At the PBEsol on r2SCAN+rVV10 geometries level, Sb-doped anatase TiO2 (4 Sb on Ti sites and 1 Ti vacancy per 16 formula units) (stress-free P1 structure, lowest-energy arrangement identified, parent anatase axes, a ≤ b) (remark: not checked against measurements) shows an average Born effective charge of Ti along the a axis of 5.61 e, an average Z*bb(Ti) of 5.78 e, a site-averaged BEC of Ti along c of 5.27 e, an average Born effective charge of Sb along the a axis of 5.95 e, an average Z*bb(Sb) of 5.40 e and a site-averaged BEC of Sb along c of 5.07 e.